First-principles data

Formula & Symmetry & System & Method & Remark & Result \\
\hline
rhombohedral bismuth selenide & R$\bar{3}$m & Si$_\text{Bi}$ defect & r2SCAN+rVV10 & - & distance from the Si atom to its nearest neighbour, Se (charge +1) 2.30 Å; displacement of the Si atom from the lattice site (charge +1) 0.72 Å \\
MoO2(acac)2 adsorbed on Mo(110) precovered with 4.6 NH per nm² & - & 1.75 nm² cell, acac: acetylacetonate & RPBE//rev-vdW-DF2 & the same calculation in rev-vdW-DF2 missed its lab check on clean surfaces; an adsorbed state may be short-lived & change in adsorption energy from the clean surface (positive if weaker) 0.81 eV \\
amorphous In-Ga oxide (In:Ga = 2:1) & - & O atom (of a hydroxyl; neighbours Ga at 2.02 Å (which has 5 O), In at 2.14 Å (4 O), In at 2.48 Å (6 O); H at 0.977 Å; 0.98 Å from the defect) at interstitial H (charge -1; as a hydroxyl; nearest metals Ga at 2.5 Å, In at 2.5 Å, In at 2.9 Å, In at 2.9 Å and Ga at 2.9 Å) & LAK ΔSCF on r2SCAN geometries & a learned potential made the glass; metals trap two of the electrons, and in HSE06 such forms are almost never as stable as charge +1; includes a lasting rearrangement of the glass; without the cell's charged background, about 0.2 eV higher per unit of positive charge & core-level O 1s binding-energy shift (relative to its element's mean in the defect-free film) 1.77 eV \\
reaction Ni(iPr-dad)2* → Ni(iPr-dad)* + iPr-dad* on Ni/Si-terminated NiSi(111) precovered with 2.6 H per nm² & - & 1.54 nm² cell, iPr-dad: 1,4-diisopropyl-1,4-diazabutadiene & optB88-vdW//rev-vdW-DF2 & the same calculation in rev-vdW-DF2 missed its lab check on clean surfaces' barriers; the layer rearranges into a higher form than its reference, and a lower one may exist; any barrier to entering the layer is left out; DFT didn't follow the whole path; the saddle is mainly another motion than the bond's breaking & energy of the transition state relative to the gas-phase reactant -0.57 eV \\
gas-phase protolysis Ti(NH2)CpCl2 + NH3 → Ti(NH2)2CpCl + HCl & - & - & ωB97M-V//ωB97X-D3(BJ) & this method missed its lab check on activation energies & transition-state enthalpy at 298 K (relative to the separated reactants, singlet path, step 2 of 2) 62.0 kJ/mol \\
vapor-phase conversion of CrO$_{2}$Cl$_{2}$ and AlI$_{3}$ into CrO$_{2}$ClI and AlClI$_{2}$ by exchange of ligands & - & - & CCSD(T)//ωB97X-D3(BJ) & not checked against measurements & reaction enthalpy at 298 K -22.6 kJ/mol \\
amorphous phase of In-Ga-Zn-O with 2:1:3 cation stoichiometry & - & O atom (bonded to 2 In and 2 Zn; 3.63 Å from the defect) at interstitial H (charge +1; as a hydroxyl; nearest metals Zn at 2.5 Å, Zn at 2.5 Å, Zn at 2.6 Å, In at 2.7 Å and In at 3.2 Å) & HSE06 on r2SCAN geometries & such values missed their lab check; a learned potential made the glass; includes a lasting rearrangement of the glass & quadrupole coupling C_Q of ¹⁷O -3.31 MHz \\
amorphous Ga$_{2}$O$_{3}$ & - & H atom (neighbours Ga at 1.54 Å (which has 5 O), Ga at 2.13 Å (3 O); nearest O at 2.32 and 2.52 Å) at an O vacancy holding one H (charge -1; as H on metal; the missing O was bonded to 3 Ga; nearest metals Ga at 1.7 Å, Ga at 1.7 Å, Ga at 2.0 Å, Ga at 3.3 Å and Ga at 3.3 Å) & LAK on r2SCAN geometries & such values missed their lab check, which had only other elements; a learned potential made the glass; metals trap two of the electrons & quadrupole coupling C_Q of ²H 0.092 MHz; field-gradient asymmetry η 0.00 \\
YAG (Y3Al5O12) & Ia-3d & Li on Al's site, on the 24d site with 4 O neighbours at a mean 1.77 Å, with the pure elements as reservoirs & hybrid DFT (HSE06) & not checked against measurements & formation energy with Fermi level in mid gap 4.62 eV; most stable charge with Fermi level in mid gap -2 e; formation energy with Fermi level at valence band top (charge +3) 4.72 eV; formation energy with Fermi level at valence band top (charge +1) 6.04 eV; formation energy with Fermi level at valence band top (charge -2) 10.90 eV \\
a-MgSiO$_{3}$ & - & reaction Mg-O + NH3 → Mg-NH2 + H-O of one molecule with one Mg-O bond, at the TS of a representative 2.09 Å Mg–O bond, attacked Mg with 5 O neighbours, leaving O with 1 Si and 3 Mg at 91°, 95°, 104° to the bond & r2SCAN+rVV10 & a learned potential made the glass; other bonds change too; a higher saddle may lie on the way & Bader charge of the attacked Mg 1.69 e; Bader charge of the leaving O -1.59 e; Bader charge of the molecule's N -1.47 e; Bader charge of the transferred H 0.50 e \\
amorphous phase of In-Ga-Zn-O with 1:4:1 cation stoichiometry & - & O atom (bonded to 3 Ga at 1.89 Å), pristine structure from quench run 6 & r2SCAN with semicore states & such values missed their lab check; a learned potential made the glass & quadrupole coupling C_Q of ¹⁷O 6.23 MHz \\
interstitial Be atom in organosilicate glass (SiCOH) with 25% CH$_{2}$ bridges & - & mean over the most stable site of each cell & DD-PBE0 on r2SCAN geometries & not checked against measurements; the glass is a bond-switching model & transition level above valence band (+2/0) 4.10 eV \\
surface-bound SiI$_{2}$ on (210)-oriented HfSi (silicon termination, axial lengths b < c < a) & - & - & rev-vdW-DF2 & this method missed its lab check & adsorption energy (negative if bound) -3.20 eV; formation energy (against HI(g), SiH4(g) and H2(g)) -3.29 eV \\
a single Si adatom on W(211) & - & - & transition-state theory on PBEsol & the same calculation in r2SCAN+rVV10 missed its lab check on barriers & rate per path of hopping in the easiest direction (25 °C) 380 s⁻¹; rate per path of hopping in the easiest direction (100 °C) 41000 s⁻¹; rate per path of hopping in the easiest direction (250 °C) 8.5e+06 s⁻¹; rate per path of hopping in the easiest direction (400 °C) 1.6e+08 s⁻¹ \\
a-TiO$_{2}$ & - & reaction Ti-O + HCl → Ti-Cl + H-O of one molecule with one Ti-O bond, one scissile bond of 1.92 Å selected for a low-lying transition state, with 5 O around the target Ti and 3 Ti around the leaving O, whose other bonds are at 101° and 131° to it & r2SCAN+rVV10 & not checked against measurements; a learned potential made the glass; the search is unsure in glasses with a metal & energy of the molecule beside the bond before it reacts (relative to the free gas and the empty glass) 0.28 eV \\
Al(CH$_{3}$)$_{2}$Cl adsorbate on the Al termination of RuAl(100) with an existing CO adlayer (11.2 CO nm⁻²) & - & in-plane cell area 1.07 nm² & optB88-vdW//rev-vdW-DF2 & a rough estimate, and no saddle & energy to press the molecule through the layer, relative to the gas 3.12 eV \\